First-principles data

Be segregant at the Σ3 (111)[1-10] STGB in bcc Mo, one solute per 0.69 nm² of boundary area
functional: RPBE
remark: the same calculation in r2SCAN missed its lab check
segregation energy at the most stable site, relative to a substitutional site in bulk Mo (negative = favorable segregation): -1.20 eV

zinc at the coincidence-lattice interface of molybdenum (110) with the (0001) face of β-phase Si3N4, most compressed Mo site, solute density 1/1.05 nm⁻², coincidence cell 15:2, twist 19.5°, ε(Si3N4) = 3.6%, 1.5%
functional: r2SCAN meta-GGA
remark: not checked against measurements; an idealized interface, with no sites tried inside the Si3N4
energy change on moving the solute from a substitutional site in bulk Mo to the segregation site: 0.39 eV

La at the Mo/α-Al2O3 coincidence phase boundary, (110) plane of Mo against the Al-terminated (0001) plane of α-Al2O3, 1 solute per 0.77 nm², 11:4 surface unit cell match, twist angle 7.1°, Al2O3 strain 2.4% and -3.9%
functional: DFT (PBEsol)
remark: not checked against measurements; an idealized interface, with no sites tried inside the Al2O3; the cell's two interfaces act on each other across the thin layer; a lower, rearranged form isn't counted
segregation energy at the most stable site, relative to a substitutional site in bulk Mo (negative = favorable segregation): -3.25 eV

Pt-decorated Mo(110)–bcc Ta(110) coincidence interface, 0.63 nm² of interface per solute atom, supercell with 9:8 surface cells, rotation angle 19.5°, in-plane strains in Ta of 1.1% and 1.1%
functional: r2SCAN meta-GGA
remark: not checked against measurements; an idealized interface, with no sites tried inside the Ta; an atom of the conductor has entered the other material
segregation energy at the most stable site, relative to a substitutional site in bulk Mo (negative = favorable segregation): -1.46 eV

Mn at the Mo(110)/Ti(0001) coincidence interface, 1.05 nm² of interface per solute atom, supercell with 15:14 surface cells, rotation angle 0.4°, in-plane strains in Ti of 1.4% and -0.6%
functional: r2SCAN meta-GGA
remark: not checked against measurements; an idealized interface, with no sites tried inside the Ti; the partner has distorted
segregation energy at the most stable site, relative to a substitutional site in bulk Mo (negative = favorable segregation): -1.00 eV

Pt at the Mo(110)/α-quartz SiO2(0001) coincidence interface with O-terminated SiO2, most stable interstitial site, solute density one per 1.19 nm², cells matched 17:6 at the surfaces, in-plane twist 4.7°, SiO2 strains -0.9% and -4.3%
functional: r2SCAN meta-GGA
remark: not checked against measurements; an idealized interface, with no sites tried inside the SiO2; the partner has distorted
energy change on moving the solute from a substitutional site in bulk Mo to the segregation site: -1.34 eV

Hf segregant at the Ti-terminated Mo(110)/TiN(111) coincidence interface, 1 solute per 0.98 nm², 14:13 surface unit cell match, twist angle 0.8°, TiN strain 0.2% and -2.7%
functional: RPBE
remark: not checked against measurements; an idealized interface, with no sites tried inside the TiN
segregation energy at the most stable site, relative to a substitutional site in bulk Mo (negative = favorable segregation): 0.16 eV